With r²SCAN+U, we obtain for TiTaVO6 in P42nm an abs(m_spin) on V (SOC) of 1.52 μ_B.